Calculated properties

* monoclinic RbGeBr2I (P2_1/m), neutral I monovacancy, 30-atom cell: DD-r2SCANH calculated energy gap between occupied and unoccupied states 2.664 eV, net spin magnetization integrated over the cell 1 Bohr magnetons, maximum atom-resolved spin moment 0.370 Bohr magnetons
* A15 Nb3Sn (Pm-3n), Ti substituting for Sn, 1 in 8: GGA-PBEsol ΔE_sub 0.41 eV
* Ti4InSbN2 (P-6m2): r²SCAN E_f -1.16 eV/atom
* triclinic NaAl11N12 (P1), close pair: GGA-PBEsol (remark: doubtful: the cell isn't fully relaxed) net spin magnetization integrated over the cell 4 Bohr magnetons, maximum atom-resolved spin moment 0.707 Bohr magnetons, pair binding energy (negative = bound) -0.322 eV
* rhombohedral CaMgAu2(11-20) surface (R-3m), 9.3 Å film: r²SCAN calculated band gap 0.00 eV
* Hf2NbVN4 (P3m1), O substituting for N (next to 3 Nb and 3 V), 1 in 16: optB88-vdW density of states N(E) averaged over approximately E_F ± 0.4 eV 0.410 states/eV per atom
* cubic VMn2As (Fm-3m): r²SCAN density of states N(E) averaged over approximately E_F ± 0.2 eV 0.258 states/eV per atom, ⟨v_F⟩ 2.169 10⁵ m/s, Voigt–Reuss–Hill shear modulus 122.2 GPa, E_Hill 316.7 GPa, second-order elastic constant C11 442.8 GPa, second-order elastic constant C12 167.5 GPa
* TaMo2S6, neutral S vacancy (next to 2 Mo and 1 Ta) in a sheet, 27-atom cell: HISS density of states N(E) averaged over approximately E_F ± 0.4 eV 0.151 states/eV per atom
* orthorhombic Mg2PtPd3 (Cmmm): r²SCAN volume 15.4 Å^3/atom
* BaPtIn2 (P21/m): r²SCAN calculated band gap 0.00 eV
* monoclinic Pb3Zr2SnO9 (Cm): r²SCAN volume 14.4 Å^3/atom
* CdI2-type SiS2 (P-3m1), sheet, 2 layers: LDA calculated smallest direct gap 1.874 eV
* tetragonal HfRh4NiZn2 (P4/mmm), substitutional In on the Zn site (14-fold site), 1 in 8: r²SCAN density of states N(E) averaged over approximately E_F ± 0.4 eV 0.460 states/eV per atom, spin polarisation of the electronic states near the Fermi level -48.00 %, net spin magnetization integrated over the cell 8.77 Bohr magnetons, maximum atom-resolved spin moment 1.156 Bohr magnetons
* orthorhombic Ag3In(0 0 1) surface (Pmmn), 15.3 Å film: TM vacuum work function 4.28 eV
* orthorhombic LaPt3Al2 (Cmcm): MACE-MPA-0 (machine-learned potential) E_f -1.09 eV/atom
* orthorhombic Ga2AlP2Sb(0 1 0) surface (Imm2), 12.0 Å film: HSE surface formation energy 0.81 J/m2